With r2SCAN, we obtain for CuPdSe₄ (space group C2/m, monoclinic) an electrons per atom (filled shells, Cu 3d) of 9.5, a band centre from the Fermi level (filled shells, Cu 3d) of -3.26 eV, an electrons per atom (filled shells, Pd 4d) of 8.8, a band centre from the Fermi level (filled shells, Pd 4d) of -3.93 eV, an electrons per atom (filled shells, Se 4p) of 4.3 and a band centre from the Fermi level (filled shells, Se 4p) of -3.53 eV.
Calculations on Mg6CrO8 (space group Fm-3m) with HSE06 yield a sizes of the largest moments within atomic spheres (Cr) of 1.69 μB.